First-principles data

LDA on r2SCAN+rVV10 geometries predicts that (001)-oriented polar orthorhombic Hf0.5Zr0.5O2 (space group Pca2_1) between short-circuited titanium-terminated TiN(111) electrodes (8 cation planes thick, ordered alloy, rock-salt TiN strained to fit the film, abrupt single-domain model, polarization counted from cubic fluorite, with 1/2 F added for each outermost cation at its top interface, at the top electrode) (remark: the same calculation in r2SCAN+rVV10 missed its lab check; sensitive to spin; includes any change in the interface's bonding) has a change in electron barrier height on polarisation reversal (pointing away from the electrode minus towards it) of -0.10 eV.